IrCu5Al4 (space group C2/m), (010) surface, 6.0 Å film
functional: r²SCAN
WF: 4.72 eV

rock-salt LaTe (space group Fm-3m), (001) surface, 6.4 Å film
functional: revPBE+D3(BJ)
WF: 3.28 eV